Simulation summary

Task: estimate the r2SCAN meta-GGA result for AgBe3AlS5 (space group P3m1).
Answer: density 3.35 g/cm³ and cohesive energy 4.32 eV/atom